First-principles data

## LaNdAl6 in P-6m2
DFT (r2SCAN) results
volume: 21.8 Å³ per atom

## WC/2.8 nm HfO2/0.4 nm SiO2 (O plane: 1 N, contact plane: 2 Mo + 2 Pt)
Tsu-Esaki tunnelling with the PBEsol/HSE06 barrier and PBEsol band mass results
log10(JG): -10.7 A/cm²

## monoclinic RhSbP in P21/c
DFT (r2SCAN) results
ΔEf: -0.62 eV per atom

## cubic K3Sb in Fm-3m, interstitial hydrogen (H_i)
the study of a defect (r2SCAN+rVV10, against HSE06's band edges) results
E_form (mid-gap Fermi level, growth conditions favoring the defect): 1.06 eV